Computed values

With HSE06 on r²SCAN geometries, we obtain for an O atom (bonded to 2 In, 1 Ga and 1 Zn; 2.86 Å from the defect) at an O vacancy holding two H (charge 0; as two H on metals; the missing O was bonded to 3 In and 1 Ga; nearest metals Ga at 1.7 Å, In at 2.1 Å, In at 2.3 Å, In at 2.6 Å and Zn at 3.4 Å) in non-crystalline InGaZnO$_4$ (remark: such values missed their lab check; a learned potential made the glass; the sign means little, as η is near 1) a ¹⁷O quadrupolar coupling constant C_Q of 2.21 MHz.